Computed values

Compound & Symmetry & System & Method & Remark & Result \\
\hline
Ga1 Pd1 Sr1 Zn1 & R3m & La$_{Sr}$ defect, 1 in 8 & r2SCAN meta-GGA & - & density of states within about 0.4 eV of the Fermi level 0.426 states/eV per atom \\
Ge7 Mn2 Y3 & P2/m & neutral V$_{Ge}$ defect (site 2 of 4), 24-atom cell & HSE06 hybrid DFT & - & density of states within about 0.4 eV of the Fermi level 0.388 states/eV per atom; spin polarisation near the Fermi level -10.33 %; net spin moment of the cell 12.79 μB; largest spin moment on one atom 3.519 μB \\
Ag3Cu & P4/nmm & neutral Cu interstitial, 32-atom cell & DFT (PBEsol) & - & density of states within about 0.4 eV of the Fermi level 0.277 states/eV per atom \\
Al4 Co1 Cu2 & R$\bar{3}$m & neutral O$_{i}$ defect, 28-atom cell & r2SCAN meta-GGA & - & density of states within about 0.4 eV of the Fermi level 0.388 states/eV per atom; spin polarisation near the Fermi level -23.73 %; net spin moment of the cell 3.676 μB; largest spin moment on one atom 1.048 μB \\
Ag2La4HgSn & Pmmm & Cd substituting for Ag (site 2 of 2), 25% Cd & r2SCAN meta-GGA & - & density of states within about 0.4 eV of the Fermi level 0.948 states/eV per atom \\
Sb3 Sr4 & I$\bar{4}$3d & neutral V$_{Sb}$ defect, 28-atom cell & HSE06 hybrid DFT & - & density of states within about 0.4 eV of the Fermi level 0.377 states/eV per atom \\
silver indium selenide & R$\bar{3}$m & Ta$_{Ag}$ defect, 1 in 13 & DFT (PBEsol) & - & density of states within about 0.4 eV of the Fermi level 0.248 states/eV per atom \\
V4Cr3Ga & P4/mmm & neutral Cr vacancy (site 1 of 3), 32-atom cell & TM & - & density of states within about 0.4 eV of the Fermi level 0.889 states/eV per atom \\
Ge6 Si1 Sn1 & Cm & neutral V$_{Sn}$ defect (next to 2 Ge and 2 Si), 32-atom cell & HISS & - & density of states within about 0.4 eV of the Fermi level 0.105 states/eV per atom \\
Co1 Ga3 Y4 & Pmm2 & neutral V$_{Ga}$ defect (site 1 of 3), 32-atom cell & DFT (PBEsol) & - & density of states within about 0.4 eV of the Fermi level 0.957 states/eV per atom \\
Ag3 Pt1 & Pm$\bar{3}$m & Ga$_{Ag}$ defect, 1 in 24 & HSE06 hybrid DFT & - & density of states within about 0.4 eV of the Fermi level 0.198 states/eV per atom \\
Pt3Al & P4/mbm & Mg substituting for Al, 1 in 8 & HSE06 hybrid DFT & - & density of states within about 0.4 eV of the Fermi level 0.424 states/eV per atom \\
Hf1 Zr2 & P$\bar{6}$2m & - & r2SCAN meta-GGA & - & density of states within about 0.4 eV of the Fermi level 0.949 states/eV per atom \\
Ir2 Ni1 Sc3 & P$\bar{3}$m1 & Co$_{Ir}$ defect (site 2 of 3), 1 in 12 & r²SCAN+rVV10 & - & density of states within about 0.4 eV of the Fermi level 0.478 states/eV per atom \\
TiTa2VSi8 & C2 & - & r²SCAN+SOC & - & density of states within about 0.4 eV of the Fermi level 0.423 states/eV per atom \\
Cr3 Ge2 Hf1 & P6$_{3}$/mmc & neutral V$_{Cr}$ defect (7-fold site), 36-atom cell & DFT (PBEsol) & doubtful & density of states within about 0.4 eV of the Fermi level 0.657 states/eV per atom; spin polarisation near the Fermi level -37.28 %; net spin moment of the cell 11.17 μB; largest spin moment on one atom 1.728 μB \\